Computed values

With DFT-HSE06, we obtain for oxygen vacancy with incorporated hydrogen near the interface between amorphous La₂O₃ and the amorphous SiO₂ beneath it (1.6 Å into the amorphous SiO2 from interface 1) (remark: one site in one model; the passivant doesn't stay bonded at the defect; the defect moves or rebonds away from this site; its depth differs with its charge) a net spin moment (charge state +3) of 0.00 μB, a length of the H atom's shortest bond, to O (charge state +3) of 0.978 Å and an intrinsic atomic orbital (IAO) charge of the H atom (charge state +3) of 0.36 e.
Calculations on a Ge dangling bond with three Ge back-bonds in the near-interface region of Ge(001) covered by Al₂O₃ (0.7 Å into the Ge from interface 1, the upper (001) face of Ge against Al2O3, total charge 0, reaction: Ge-H + H2O → Ge-OH + H2) with RPBE (remark: one path at one site in one model; an end point may not be fully relaxed; the path dips below its start; not checked against measurements) yield a reaction energy (final less initial state) of 0.16 eV.
With transition-state theory on r2SCAN+rVV10, we obtain for the reaction SiHCl* → SiCl* + H* (decomposition of an adsorbed fragment; the group's H moves to a surface Ge atom that is two bonds from its site) bridging the two atoms of one dimer (Ge and Ge) on otherwise clean Si(001)-2×1, with its top layer of Ge (2.36 nm² cell) (remark: this method missed its lab check on barriers) a log10 of the rate constant of crossing the barrier in s⁻¹ (400 °C) of 5.0, a log10 of the rate constant of crossing the barrier in s⁻¹ (600 °C) of 6.9, a log10 of the rate constant of crossing the barrier in s⁻¹ (800 °C) of 8.0 and a log10 of the rate constant of crossing the barrier in s⁻¹ (1000 °C) of 8.8.
Calculations on an O atom (bonded to 4 Ga at 1.94 to 2.01 Å) in amorphous mixed oxide of indium, gallium and zinc in the atomic proportions 1:4:1 (defect-free, quenched sample 7) with r2SCAN with semicore states (remark: such values missed their lab check; a learned potential made the glass) yield a quadrupole coupling C_Q of ¹⁷O of -1.55 MHz.
With PBEsol on r2SCAN+rVV10 geometries, we obtain for a free-standing (001) film of 6 cation layers cut from monoclinic (P21/c) Hf0.5Zr0.5O2 (Hf and Zr in alternate planes, 2×1 cell, bare, doped with 1 Mg for Hf and 1 O vacancy per 53 Å² cell, dopants in the second cation layer at the face with the lower vacuum level before doping) (remark: the same calculation in r2SCAN+rVV10 missed its lab check) a segregation energy from the film's middle (negative if favorable) of -0.590 eV per Mg.
With DFT-HSE06, we obtain for a Rh atom occupying a Mg lattice site in MgO (charge -1, spin 1, about Oh symmetry) a net spin on all the Mg atoms of 0.00 electrons, a net spin on all the O atoms of 0.36 electrons and a net spin on all the Rh atoms of 1.64 electrons.
With r2SCAN ΔSCF on r2SCAN+rVV10 geometries, we obtain for a Mo atom (in Cl2MoO2; bonded to 2 O and 2 Cl, and to Br of the surface) of reacted MoO2Cl2 (turned into BrCl2MoO2 (with Br from the slab, on Si)) on Br-covered Si(100)-p(2×1) with all dimers doubly occupied (one Br per dimer Si) (coverage 0.85 per nm²) (remark: not checked against measurements; other products may be lower; less sure for a transition metal in a compound) an initial-state part of the Mo 3d5/2 shift (relative to Mo bonded to 2 O and 2 Cl in gaseous MoO2Cl2) of 0.55 eV.
With DD-r2SCAN, we obtain for the C–Al complex (C_Si–Al_Si) in 3C-SiC [F-43m] (in its lowest form at each charge) (remark: not checked against measurements) a lowest principal value of the elastic dipole (positive if it expands the crystal) (charge 0) of -12.4 eV, a middle principal value of the elastic dipole (positive if it expands the crystal) (charge 0) of -6.9 eV and a highest principal value of the elastic dipole (positive if it expands the crystal) (charge 0) of -6.7 eV.
With G0W0@ωB97X-D3(BJ)//ωB97X-D3(BJ), we obtain for gaseous Ni(EtCp)2 (name: bis(ethylcyclopentadienyl)nickel) (remark: not checked against measurements) a binding energy of occupied level 31 (counted from the highest, with levels of like energy grouped) of 17.8 eV, a binding energy of occupied level 32 (counted from the highest, with levels of like energy grouped) of 20.3 eV, a binding energy of occupied level 33 (counted from the highest, with levels of like energy grouped) of 22.1 eV, a binding energy of occupied level 34 (counted from the highest, with levels of like energy grouped) of 24.5 eV and a binding energy of occupied level 35 (counted from the highest, with levels of like energy grouped) of 26.8 eV.
With ωB97M-V//ωB97X-D3(BJ), we obtain for the reactant complex of the gas-phase protolysis Al(NH2)F2 + NH3 → Al(NH2)2F + HF (singlet) (remark: not checked against measurements) an enthalpy at 298 K relative to the separated reactants of -130.6 kJ/mol.
With rev-vdW-DF2, we obtain for an ordered monolayer of the phosphonic acid C11H26NO3P (R-PO(OH)2 → RPO3H* + ½ H2, R = 11-aminoundecyl) on Co(0001) (clean surface) (3.81 molecules per nm², 1 per cell) (remark: not checked against measurements) a reaction energy per molecule (from the uncoated surface and the gas, negative if favourable) of -2.55 eV, a reaction energy per area (from the uncoated surface and the gas, negative if favourable) of -9.7 eV/nm² and a work function of the uncoated surface of 5.22 eV.
With DFT-HSE06, we obtain for an O vacancy near the o-Hf₀.₅Zr₀.₅O₂(100)/a-Al₂O₃ interface (0.8 Å into the orthorhombic Hf0.5Zr0.5O2 from interface 1, at a site bonded to 1 Al + 1 Hf + 1 Zr) (remark: one site in one model) a net spin moment (charge state +1) of 1 μB, a shortest distance across the vacancy, Al-Hf (charge state +1) of 3.12 Å and a largest Hirshfeld spin of one atom, on Zr (charge state +1) of 0.29 μB.
Calculations on interstitial I in NiAl [Pm-3m] (I takes a site of Al and pushes that atom out, under 1 bar of I2, if no compound forms) with r2SCAN+rVV10 on rescaled r2SCAN geometries (remark: not checked against measurements; the lowest interstitial has a host atom off its site, which may take a high barrier to reach; the small cell strains the interstitial, raising its energy) yield a log10 of the solubility in I atoms per host atom (100 °C) of -136.3, a log10 of the solubility in I atoms per host atom (400 °C) of -77.0 and a log10 of the solubility in I atoms per host atom (800 °C) of -49.4.
With TASK, we obtain for interstitial C near the interface of Al2O3 on 4H-SiC(0001) (0.6 Å into the amorphous Al2O3 from interface 2, the C face, (000-1), of 4H-SiC against Al2O3, bonded to 1 C + 1 O at charge +2, bonded to 1 Al + 1 C + 1 O at charge -4) (remark: one site in one model; shallow levels aren't counted; includes a wider rearrangement of the stack) a stable charge with the Fermi level at the VBM of 4H-SiC of 0.00 e and a stable charge with the Fermi level at the CBM of 4H-SiC of -4 e.
Calculations on interstitial H near the interface of nitrided SiO2 on Si(110) (5.1 Å into the amorphous SiO2 from interface 2, bonded to 1 O at charge +1, bonded to 1 Si at charge -1) with DFT-r2SCAN (remark: one site in one model; its depth differs with its charge; the same calculation in HSE06 missed its lab check) yield a transition level above valence band of Si (+1/-1) of 0.43 eV.
Calculations on the Zr–F complex (Zr_Hf–F_O) in monoclinic HfO₂ [P2₁/c] (charge 0, spin 1/2, on the O site with 3 Hf at a mean 2.08 Å, about C1 symmetry, nucleus: Hf with 7 O at 2.03 to 2.25 Å, 3.37 Å from the atom with the most spin) with DD-PBE0 on HSE06 geometries (remark: hardly checked against measurements for such a metal; the isotropic part lacks core polarization) yield an isotropic ¹⁷⁷Hf hyperfine coupling a of -5.05 MHz and an axial ¹⁷⁷Hf hyperfine coupling b (A∥ = a + 2b) of 0.61 MHz.
Calculations on Hf on Zn's site near the interface of amorphous HfO2 on amorphous InGaZn4O7 (4.1 Å into the amorphous InGaZn4O7 from interface 1, at a site bonded to 4 O) with DFT-HSE06 (remark: one site in one model) yield a net spin moment (charge state +2) of 0.00 μB, a length of the Hf atom's shortest bond, to O (charge state +2) of 2.010 Å and an intrinsic atomic orbital (IAO) charge of the Hf atom (charge state +2) of 1.49 e.
With r2SCAN on r2SCAN+rVV10 geometries, we obtain for an unsupported w-ZnO(0001) film (P6_3mc, 6 cation layers) (2×2 cell, with 3 × (NH2⁻ added on the positive face and H⁺ added on the negative face) per 36 Å² cell) (remark: not checked against measurements; the relaxation didn't fully converge; unsure, as the film's gap is nearly or fully closed in r2SCAN+rVV10; includes the effect of the field from its faces' net charge; the bare film is only metastable) an energy change from the bare film (per pair of charges put on the faces, taking up NH3, negative if favorable) of -1.178 eV.
Calculations on W on Sb's site in stibnite Sb2S3 [Pnma] (on the 4c site with 5 S neighbours at a mean 2.70 Å) with DFT-HSE06 (remark: spin-orbit coupling matters here, and is left out; less sure for a partly filled d or f shell; a charge may not be stable) yield a transition level above valence band (+3/+2) of 0.73 eV, a transition level below conduction band (+3/+2) of 1.11 eV, a transition level above valence band (+2/+1) of 0.91 eV, a transition level below conduction band (+2/+1) of 0.93 eV, a transition level above valence band (+1/0) of 1.10 eV and a transition level below conduction band (+1/0) of 0.73 eV.
With r2SCAN+rVV10 with HSE06 band edges, we obtain for an Er atom occupying a Ge lattice site in ordered GeSe₀.₂₅S₀.₇₅ [P-1] (an ordered alloy, on the 2i site with 3 S neighbours at a mean 2.44 Å) (remark: a further charge may be stable; this method missed its lab check) a highest stable charge of 1 e and a lowest stable charge of 0.00 e.
With r2SCAN+rVV10, we obtain for the etch step (*Ge)2(*GeH)GeH + H(g) → (*Ge)(*GeH)GeH2 + *Ge• (H• breaking the Ge-Ge back bond) on (2×1) Ge(100) with H on every dimer atom, one each (1.28 nm² cell) a zero-point correction to the reaction energy (from the separated reactants to the product) of 0.19 eV.
Calculations on the gas-phase ligand exchange Ti(C2H5)2F2 + Zn(C2H5)2 → Ti(C2H5)3F + Zn(C2H5)F with r2SCAN-D4//ωB97X-D3(BJ) (remark: not checked against measurements) yield a reaction enthalpy at 298 K of 109.0 kJ/mol.
With r2SCAN+rVV10, we obtain for the 6-cation-layer free-standing (-201) slab of C2/m θ-Al₂O₃ (indexed on a 11.8 × 2.9 × 5.6 Å cell, 2×1 cell, with 2 HF taken up on each face per 41 Å² cell) (remark: not checked against measurements) an effective coordination number in cation layer 1 (counted from the surface, mean of both faces) of 5.3, an effective coordination number in cation layer 2 (counted from the surface, mean of both faces) of 4.8 and an effective coordination number in cation layer 3 (counted from the surface, mean of both faces) of 4.9.
With HSE06 on r2SCAN geometries, we obtain for a Zn atom (bonded to 4 O; 2.43 Å from the defect) at an O vacancy holding two H (charge +2; as one H on metal and a hydroxyl; the missing O was bonded to 1 Ga and 3 Zn; nearest metals Ga at 1.7 Å, Zn at 2.1 Å, Zn at 2.1 Å, Zn at 2.3 Å and Zn at 3.4 Å) in amorphous gallium-zinc oxide (1:5 Ga:Zn) (remark: such values missed their lab check; a learned potential made the glass) a quadrupole coupling C_Q of ⁶⁷Zn of 18.5 MHz.